Q: What does HSE06-D3(BJ)//r²SCAN+rVV10 with a CCSD(T) cluster correction give for the reaction SiH3* → SiH2* + H* (decomposition of an adsorbed fragment; the group's H moves to a surface C atom that is two bonds from its site) at two neighbouring top atoms (C-SiH3 and bare C) on otherwise H-terminated diamond(111) (simulation cell of area 0.88 nm²) (remark: r2SCAN+rVV10 missed its lab check on barriers)?
A: The activation energy E_a is 0.63 eV and the ΔE‡_rev is 1.14 eV.

Q: What does RPBE//r²SCAN+rVV10 give for the etch step (*Si)SiH3 → *SiH + SiH2(g) (SiH2 leaving; once the site has reacted with 2 H2) on (2×1) Si0.5Ge0.5(100) with one hydrogen atom chemisorbed on each atom of the surface dimers (reacting Si with initial Si–H 1.48, 1.48, 1.49 Å and Si–Si 2.35 Å, 1.48 Å and 2.35 Å bonds cleaved, 1.22 nm² supercell) (remark: r2SCAN+rVV10 missed its lab check on barriers; one random arrangement of the alloy; the products lie above the transition state; the saddle covers only part of the step)?
A: The ΔE‡ is 1.56 eV and the effective activation energy E_a,eff (largest rise from any state to any subsequent state, desorption included) is 1.97 eV.

Q: What does r²SCAN+rVV10 give for the etch step (*N)2SiCl2 + HF(g) → (*N)SiCl2F + *NH (HF breaking the Si-N back bond; once the site has reacted with 1 HCl; the site also has a dative bond to *NH2) on β-Si3N4(0001) slab covered with 6.0 Cl/nm² and 6.0 NH/nm² (in-plane cell area of 1.50 nm²) (remark: this method missed its lab check on barriers; a barrierless path may exist; includes the relief of any strain from the step before)?
A: The intrinsic activation barrier (referenced to the adsorbed reactants) is 0.38 eV, the transition state energy E_TS referenced to the free reactants is 0.43 eV and the effective activation energy E_a,eff (greatest rise from any state to any later state) is 0.43 eV.

Q: What does rev-vdW-DF2//r²SCAN+rVV10 give for the ligand transfer F* + B(CH3)3 → CH3* + BF(CH3)2, which hands CH3 to a top Hf atom (originally bonded to 5 F and 1 O) on a-HfO2 surface, F surface density 6.7 nm⁻² (cell area 1.19 nm²) (remark: r2SCAN+rVV10 missed its lab check on barriers; a lower path may exist; one patch of a glass that a learned potential made; the surface is metastable, as it has a lower form)?
A: The ΔE‡ relative to the adsorbed state is 0.93 eV, the apparent activation barrier relative to the separated reactants is 0.47 eV, the reverse barrier from the adsorbed products is 0.15 eV and the E_a,overall (largest rise from any state to a later one, incl. desorption) is 1.16 eV.